Computed values

Formula; System; Method; Remark; Result
the reaction SiH2N(CH3)2* → SiHN(CH3)2* + H* on Si-terminated tetragonal WSi2(112); -; harmonic transition-state theory on r2SCAN+rVV10//rev-vdW-DF2; the same calculation in rev-vdW-DF2 missed its lab check on barriers; "log₁₀ of the forward rate constant kf (s⁻¹) at 200 °C 8.4; log₁₀ of the forward rate constant kf (s⁻¹) at 300 °C 9.2; log₁₀ of the forward rate constant kf (s⁻¹) at 400 °C 9.8"
the reaction B2* → 2 B* on Ir(111); -; harmonic transition-state theory on optB88-vdW//rev-vdW-DF2; the same calculation in rev-vdW-DF2 missed its lab check on barriers; "log₁₀ of the forward rate constant kf (s⁻¹) at 200 °C 5.5; log₁₀ of the forward rate constant kf (s⁻¹) at 300 °C 6.8; log₁₀ of the forward rate constant kf (s⁻¹) at 400 °C 7.7; log10 of the reverse rate constant in s⁻¹ at 300 °C, per site at unit coverages 5.5"
the reaction RuO3(OH)* → RuO4* + H* on Ru(10-15); -; harmonic transition-state theory on RPBE//rev-vdW-DF2; -; "log₁₀ of the forward rate constant kf (s⁻¹) at 200 °C 3.3; log₁₀ of the forward rate constant kf (s⁻¹) at 300 °C 5.0; log₁₀ of the forward rate constant kf (s⁻¹) at 400 °C 6.2; log10 of the reverse rate constant in s⁻¹ at 300 °C, per site at unit coverages 3.2"
Al(CH₃)Cl(ads) → Al(CH₃)(ads) + Cl(ads) on Al-terminated θ-phase CuAl₂(001); -; harmonic transition-state theory on r2SCAN+rVV10//rev-vdW-DF2; the same calculation in rev-vdW-DF2 missed its lab check on barriers; "log₁₀ of the forward rate constant kf (s⁻¹) at 200 °C 7.4; log₁₀ of the forward rate constant kf (s⁻¹) at 300 °C 8.4; log₁₀ of the forward rate constant kf (s⁻¹) at 400 °C 9.1; log10 of the reverse rate constant in s⁻¹ at 300 °C, per site at unit coverages 9.4"
SiI₂OC(CH₃)(CHC(CH₃)(O))(ads) → SiIOC(CH₃)(CHC(CH₃)(O))(ads) + I(ads) on CoSi₂(111) (Si-terminated); -; harmonic transition-state theory on optB88-vdW//rev-vdW-DF2; the same calculation in rev-vdW-DF2 missed its lab check on barriers; "log₁₀ of the forward rate constant kf (s⁻¹) at 200 °C 11.8; log₁₀ of the forward rate constant kf (s⁻¹) at 300 °C 11.9; log₁₀ of the forward rate constant kf (s⁻¹) at 400 °C 11.9; log10 of the reverse rate constant in s⁻¹ at 300 °C, per site at unit coverages 9.5"
SiClCH₃* → CH₃* + SiCl* on Si-terminated C54-TiSi₂(111); -; harmonic transition-state theory on optB88-vdW//rev-vdW-DF2; the same calculation in rev-vdW-DF2 missed its lab check on barriers; "log₁₀ of the forward rate constant kf (s⁻¹) at 200 °C -1.0; log₁₀ of the forward rate constant kf (s⁻¹) at 300 °C 1.4; log₁₀ of the forward rate constant kf (s⁻¹) at 400 °C 3.1; log10 of the reverse rate constant in s⁻¹ at 300 °C, per site at unit coverages 6.2"
the reaction MoF5* + B* → MoF4* + BF* on Mo(110) precovered with 23.2 B per nm²; 1.12 nm² cell; harmonic transition-state theory on rev-vdW-DF2; "this method missed its lab check on clean surfaces' barriers; a ligand has nearly left the adsorbed molecule; the barrier may be too high, as the path starts above the reactants' lowest state; only an estimate, as no saddle converged"; "log10 of the forward rate constant in site⁻¹ s⁻¹ at 200 °C and unit coverages -1.8; log10 of the forward rate constant in site⁻¹ s⁻¹ at 300 °C and unit coverages 0.8; log10 of the forward rate constant in site⁻¹ s⁻¹ at 400 °C and unit coverages 2.7"
reaction TaH3Cp2* → TaH2Cp2* + H* on Si-terminated TaSi2(10-12); -; harmonic transition-state theory on optB88-vdW//rev-vdW-DF2; "the same calculation in rev-vdW-DF2 missed its lab check on barriers; it probably has a faster way to split"; "log₁₀ of the forward rate constant kf (s⁻¹) at 200 °C 9.9; log₁₀ of the forward rate constant kf (s⁻¹) at 300 °C 10.4; log₁₀ of the forward rate constant kf (s⁻¹) at 400 °C 10.7; log10 of the reverse rate constant in s⁻¹ at 300 °C, per site at unit coverages 2.9; log₁₀ of the surface reaction probability per collision from the gas phase at 300 °C 0.0"